AlGaO6Sc2 (space group Cm, monoclinic) by WC -> formation energy -3.09 eV/atom
Al5GaN6 (space group P4/mmm) by DFT (PBEsol) -> formation energy -1.21 eV/atom